Computed values

| compound | space group | case | functional | result |
|---|---|---|---|---|
| TaW$_{2}$MoN$_{4}$ (11$\bar{2}$0) surface | P$\bar{6}$m2 | 5.7 Å thin film | r2SCAN | DOS near E$_{F}$ (about ±0.2 eV) 0.456 states/eV per atom |
| Zr$_{3}$IrNi$_{2}$Zn$_{3}$ | P$\bar{6}$2m | - | SevenNet-l3i5 (machine-learned potential) | volume 16.5 Å3/atom |
| Sn$_{4}$GeTe$_{5}$ | C2/m | neutral Sn on the Te site (SnTe) (site 2 of 3), calculated in a cell of 30 atoms | r2SCAN | mean radial displacement of the defect's first coordination shell (positive outward) -0.155 Å |
| In$_{2}$Ga$_{3}$Al$_{3}$As$_{8}$ | R3m | - | PBEsol | E$_{form}$ -0.31 eV atom⁻¹ |